DFT results

formula & space group & lab value & theory & ΔE$_{f}$ [eV atom⁻¹] \\
\hline
GaGe$_{3}$Sr$_{3}$ & Imm2 & - & r2SCAN & -0.66 \\
β-strontium carbodiimide & - & SrCN2 (phase not stated): formation enthalpy = -72.5 kcal/mol (298 K) & r2SCAN & -0.98 \\
Al$_{3}$Cr$_{4}$Mg$_{4}$PtS$_{16}$ & P2/m & - & HSE06 & -1.19 \\
KPd$_{4}$Se$_{2}$ & Cmmm & - & r2SCAN & -0.49 \\
Bi$_{2}$Sn$_{3}$Te$_{6}$ & R$\bar{3}$m & - & HSE06+D3 & -0.29 \\
B$_{3}$Ni$_{5}$ & Cmcm & - & r2SCAN & -0.20 \\
zinc molybdenum oxide & P$\bar{1}$ & formation enthalpy = -1139.7 kJ/mol, or -1.9687 eV/atom & r2SCAN+U & -1.89 \\
Sn2GeSi & I-42d & - & r2SCAN+rVV10 & 0.09 \\
ZnTiNb2O8 & C2/c & - & r2SCAN & -2.81 \\
Hf$_{2}$Mg$_{7}$Ni$_{2}$ & Cmmm & - & r2SCAN & -0.15 \\
Bi$_{2}$La$_{5}$O$_{12}$ & C2/m & - & r2SCAN & -2.79 \\
Ba$_{2}$Fe$_{4}$Nd$_{2}$O$_{11}$ & Cmmm & - & r2SCAN+U & -2.60 \\
Ag$_{2}$Cs$_{2}$Pd & R$\bar{3}$m & - & r2SCAN+rVV10 & 0.01 \\
2H-silver indium oxide & P6$_{3}$/mmc & - & r2SCAN & -1.25 \\
InO$_{40}$Sc$_{15}$Sr$_{16}$ & Cm & - & r2SCAN & -3.36 \\
AlMgPd & Imma & - & r2SCAN & -0.65 \\
La$_{31}$Pb & Pm$\bar{3}$m & - & r2SCAN & -0.04 \\
NdOPb & P4/nmm & - & vdW-DF-cx & -2.12 \\
Ca$_{2}$Cu$_{3}$ & Cmcm & - & r2SCAN & -0.08 \\
HoPdGa$_4$ & Cmcm & - & r2SCAN & -0.61 \\
O$_{32}$Se$_{7}$SnTe$_{8}$ & P1 & - & r2SCANh & -0.92 \\
O$_{4}$PaTm & P4/mmm & - & r2SCAN & -4.06 \\
MgO$_{4}$SnZn & P4$_{1}$22 & - & r2SCAN+rVV10 & -2.20 \\
silver antimony ditelluride & P4/mmm & AgSbTe2 (Fm-3m): formation enthalpy = -44.5 kJ/mol (298 K, EMF) & r2SCAN+rVV10 & -0.04 \\